We ran r2SCAN on the Pt<sub>Cd</sub> defect in stannite-type Cu<sub>2</sub>CdSiTe<sub>4</sub> (1 out of 4) and found that its substitutional energy is 1.3 eV.

When hexagonal ordered Hf<sub>0.5</sub>Ti<sub>0.5</sub>Pd<sub>2</sub>Al(11-20) surface (P-6m2) (film 4.2 angstroms in thickness) is calculated with r2SCAN, the E<sub>vac</sub> − E<sub>F</sub> is 4.5 eV.

We ran PBEsol on tetragonal HfPt<sub>6</sub>Ag (P4/mmm) and found that its DOS near E<sub>F</sub> (about ±0.4 eV) is 0.768 states/eV per atom.

We ran optB88-vdW on the As<sub>P</sub> defect in trigonal La<sub>3</sub>Rh<sub>9</sub>P<sub>2</sub> (P-3m1) (1 out of 4) and found that its DOS near E<sub>F</sub> (about ±0.4 eV) is 0.631 states/eV per atom.

We ran r2SCAN on the V<sub>Li</sub><sup>0</sup> defect in tetragonal ordered RbNa<sub>0.5</sub>Li<sub>0.5</sub>Te (P-4m2) (24-atom simulation cell, with respect to the elemental phases) and found that its defect formation enthalpy ΔH<sub>f</sub> is 2.6 eV.

When the V<sub>In</sub><sup>0</sup> defect (site 2 of 5) in rhombohedral ordered In<sub>0.625</sub>Al<sub>0.375</sub>P<sub>0.875</sub>As<sub>0.125</sub> (R3m) (simulation box of 64 atoms) is calculated with vdW-DF (remark: doubtful), the total spin moment m<sub>s</sub> of the cell is 1.089 μB.

When a neutral F interstitial in AgTeF6 (Fm-3m) (32-atom cell) is calculated with LDA, the DOS near E<sub>F</sub> (about ±0.4 eV) is 0.385 states/eV per atom.

When a (100)-oriented film of FeCo<sub>2</sub>Pt (approx. thickness 7 Å, Mn instead of the outermost Fe) is calculated with PBEsol, the DOS near E<sub>F</sub> (about ±0.2 eV) is 1.102 states/eV per atom, the degree of spin polarisation around E<sub>F</sub> is -53.73 % and the maximum site-projected spin moment is 3.840 μB.

We ran r²SCAN+rVV10 on the Cd<sub>Bi</sub> defect (site 1 of 2) in monoclinic SrBi<sub>2</sub>O<sub>4</sub> (C2/m) (1 out of 8) (remark: doubtful) and found that its lattice parameter c is 6.001 angstrom and its doped-site bond distance d<sub>avg</sub>, averaged over the 4 nearest neighbours is 2.196 angstrom.

When In5GaP5Sb (Pmm2) is calculated with HSE06, the computed largest gap near E<sub>F</sub> is 0.771 eV and the computed energy gap between occupied and unoccupied states is 0.771 eV.

In the lab, undoped Pb3O4 (red lead, P42/mbc) shows a band gap of 2.25 eV. When Fe substituting for Pb (3-fold site) in Pb3O4 (P42/mbc) (1 in 12) is calculated with r²SCAN+rVV10, the computed largest gap near E<sub>F</sub> is 1.022 eV and the computed energy gap between occupied and unoccupied states is 0.362 eV.

When a sheet of BiIn3Te6 (P21/m) (2 layers) is calculated with r2SCAN, the ionization potential (IP) is 4.6 eV.

When orthorhombic ordered Ga<sub>0.5</sub>Al<sub>0.5</sub>Sb (C222) is calculated with PBEsol, the E<sub>form</sub> is 0.0 eV atom⁻¹.

When the (10-10) surface of NiWP2 (P63/mmc) (5.7 Å film) is calculated with HSEsol, the computed energy band gap is 0.0 eV.

When the (110) surface of Zr4AgZn (P4/mmm) (4.6 Å film) is calculated with r²SCAN+D3(BJ)-ATM, the E<sub>surf</sub> is 1.9 J/m².

When the Zn<sub>In</sub> defect in hexagonal Sc<sub>4</sub>InC<sub>2</sub>S (P-6m2) (1 out of 4) is calculated with PBEsol, the DOS near E<sub>F</sub> (about ±0.4 eV) is 0.400 states/eV per atom.

When the Mg<sub>Ag</sub> defect in tetragonal AgInGa<sub>5</sub> (P4/mmm) (1 out of 8) is calculated with PET-OMat-S (machine-learned potential) (remark: doubtful: it relaxed to a cell whose proportions differ from the given one's by over 8%), the substitutional energy is -0.5 eV.

When the Al<sub>Si</sub> defect (site 1 of 3) in rhombohedral Co<sub>2</sub>MoSi<sub>3</sub> (R3m) (1 out of 12) is calculated with r2SCAN, the a-axis lattice constant is 3.819 angstrom, the lattice parameter c is 19.09 angstrom, the doped-site bond distance d<sub>avg</sub>, averaged over the 10 nearest neighbours is 2.593 angstrom and the relative variation of the volume per atom is 0.899 %.

When the V<sub>Cd</sub><sup>0</sup> defect (site 3 of 5) in trigonal MgCd<sub>5</sub>S<sub>6</sub> (P3m1) (simulation box of 48 atoms) is calculated with PBEsol (remark: doubtful: the moment doesn't fit the electron count, so bands are partly filled on this k-mesh), the total spin moment m<sub>s</sub> of the cell is 1.471 μB and the maximum site-projected spin moment is 0.246 μB.

When the Pd<sub>Al</sub> defect in monoclinic WAlO<sub>4</sub> (C2/m) (1 out of 8) is calculated with PBEsol+DMFT, the maximum long-time d-shell magnetic moment in the paramagnetic phase is 0.733 μB and the maximum instantaneous local moment of a d shell is 1.229 μB.

When the V<sub>Te</sub><sup>0</sup> defect in monoclinic La<sub>4</sub>SbAs<sub>2</sub>Te (P2/m) (32-atom simulation cell, with respect to the elemental phases) is calculated with HSE06 (remark: doubtful: it includes the strain energy of another functional's geometry), the defect formation enthalpy ΔH<sub>f</sub> is 4.4 eV.

We ran PBEsol on KRb2Tl3I6 (C2/m) (remark: doubtful: it relaxed to a cell whose proportions differ from the given one's by over 8%) and found that its E<sub>form</sub> is -1.2 eV atom⁻¹.

We ran r²SCAN-L on hexagonal YRh<sub>2</sub>Zn<sub>3</sub> (P6/mmm) and found that its DOS near E<sub>F</sub> (about ±0.4 eV) is 0.614 states/eV per atom.

We ran HSE06 on tetragonal Li<sub>2</sub>HgSiSe<sub>4</sub>(100) surface (I-42m) (film 8.6 angstroms in thickness) and found that its ionization potential (IP) is 5.4 eV.